Simulation summary

With DFT-HSE06, we obtain for RhLaO3 (Pnma) a theoretical energy gap of 2.1 eV. Experimentally, RhLaO3 (Pnma) has a band gap of 1.6 eV (perovskite, approximate value).
With DFT-r2SCAN, we obtain for InWO3 (P21/c) a volumetric mass density of 7.54 g/cm3, an E_compound − E_competing phases of 42 meV atom⁻¹, a cohesive energy of 5.62 eV/atom and a N(E_F) of 0.17 per eV per atom.
Calculations on alpha-ZrSb2 with r2SCAN+rVV10 yield a theoretical energy gap of 0.0 eV.
With r2SCAN+U, we obtain for LaCo2AlO5 (P-1) a magnetic moment per atom of 0.0 μ_B/atom.
With DFT-r2SCAN, we obtain for Ga2FeMn (R-3m) a magnetic moment per atom of 0.0 μ_B/atom.
With LDA+U, we obtain for VMgO2 (Pmmn) a spin-spiral rotation angle per unit length (generalized Bloch theorem) of 0 ° per nm.
With DFT-r2SCAN, we obtain for ThC (R3m) a modulus of elasticity in shear of 38 GPa and an elastic modulus (E) of 104 GPa.
With r2SCAN+rVV10, we obtain for ZrW2O7 (P-1) a cell volume per atom of 12 Å³/atom.